DFT results

Task: estimate the PBEsol result for W2Mo2Mn3 in P6/mmm.
Answer: net spin moment 0.00 μB/atom

Q: What does r2SCAN give for CaC2 in P-1?
A: The rigidity modulus is 31 GPa and the E-modulus is 81 GPa.

Task: estimate the r2SCAN result for hexagonal NiSn in P6$_3$/mmc.
Answer: ΔE$_f$ -0.21 eV atom⁻¹
In the lab, NiSn (phase not stated) shows a formation enthalpy of -62.7 kJ/mol (298 K).

Task: estimate the r2SCAN result for an orthorhombic Sc$_2$ZnAl$_3$(102) slab in Fmmm.
Answer: WF 3.99 eV

Task: estimate the r²SCAN+U result for rhombohedral Mn$_2$Ti$_3$N$_5$ in R$\bar{3}$m.
Answer: atomic volume 10.1 Å3/atom

Task: estimate the r²SCAN+U result for rhombohedral ZnNi$_3$FeRuO$_8$ in R3m.
Answer: compression modulus 178 GPa

Q: What does r2SCAN give for SrTiCu in Imma?
A: The calculated energy gap is 0.00 eV.

Task: estimate the HSEsol result for tetragonal LiGaGeSe$_4$ in I$\bar{4}$.
Answer: atomic volume 24.6 Å3/atom

Task: estimate the r²SCAN+rVV10 result for monoclinic Ga$_2$SiTe$_5$ in P2$_1$.
Answer: ΔE$_f$ -0.24 eV atom⁻¹

Q: What does r²SCAN+rVV10 give for BiAl2O5 in #58?
A: The density ρ is 6.74 g/cm^3, the decomposition energy ΔE$_d$ (compound minus competing phases) is 58 meV per atom and the cohesive energy is 5.53 eV atom⁻¹.

Task: estimate the r2SCAN result for hexagonal FeOs in P$\bar{6}$m2.
Answer: density ρ 15.67 g/cm^3, cohesive energy 6.24 eV atom⁻¹ and density of states at the Fermi level 0.734 per eV per atom

Task: estimate the r2SCAN result for trigonal Ga$_2$V$_2$S$_5$ in P$\bar{3}$m1.
Answer: ΔE$_f$ -1.03 eV atom⁻¹

Q: What does r²SCAN+DMFT at 600 K with a fixed double counting give for orthorhombic Fe$_4$Os in Fmmm (double counting: fixed, kelvin: 600)?
A: The magnetic-ion contribution to the states at the poorer edge of the DMFT gap (0 if there is no gap or a wide band sets it) is 0.00 %.

Task: estimate the r2SCAN result for LiThNpO6 in Pbcn.
Answer: net spin moment 0.00 μB/atom

Task: estimate the r2SCAN result for monoclinic Zn$_3$HfO$_5$ in Pc.
Answer: net spin moment 0.00 μB/atom

Q: What does r2SCAN give for orthorhombic Mg$_3$IrO$_5$ in Pmn2$_1$?
A: The atomic volume is 9.8 Å3/atom.